DFT results

compound & space group & case & theory & remark & electron affinity [eV] \\
\hline
Cu$_{2}$CaS$_{2}$ & P$\bar{3}$m1 & (10$\bar{1}$2) surface plane, S termination above Cu, from the bulk band edges & HSE06 & - & 2.49 \\
Y3CuGeS7 & P63 & (10-10) surface, ending in half a plane of Cu over 2 S, from the bulk band edges & r2SCAN & - & 3.55 \\
α-cristobalite germanium dioxide & P4$_{1}$2$_{1}$2 & (100) surface plane, GeO termination above O, from the bulk band edges & HSE06 & - & 4.50 \\
SnMgF$_{4}$ & P$\bar{1}$ & (111) surface plane, SnF termination above F, from the bulk band edges & HSE06 & - & 1.74 \\
β-nickel pyrophosphate & - & (11$\bar{1}$) surface plane, 2 O termination above P, from the bulk band edges & r2SCAN+U & - & 5.45 \\
Ba6ZrO8 & Fm-3m & (111) surface, ending in half a plane of Ba over O, from the bulk band edges & HSE06 & - & -1.38 \\
Zr$_{2}$CuNaF$_{11}$ & P$\bar{1}$ & (010) surface plane, F termination above F, from the bulk band edges & HSE06 & - & 5.41 \\
MgZn3Te4 & I-42m & (001) surface, ending in half a plane of Zn over 2 Te, from the bulk band edges & r2SCAN+rVV10 & - & 3.42 \\
RuSbAs & Pmn2$_{1}$ & (100) surface plane, a half-occupied layer of RuSbAs termination above RuSbAs, from the bulk band edges & r2SCAN & - & 4.36 \\
TlNa$_{3}$Cs$_{2}$O$_{4}$ & P2$_{1}$/c & (100) surface plane, Na termination above Na and 2 Cs, from the bulk band edges & r2SCAN & - & 1.32 \\
BaPr2MnS5 & I4/mcm & (001) surface, ending in half a plane of BaMn over 2 S, from the bulk band edges & HSE06 & 4f levels left out & 1.93 \\
ErLaS$_{3}$ & P2$_{1}$/m & (001) surface plane, La termination above S, from the bulk band edges & r2SCAN & 4f levels left out & 3.66 \\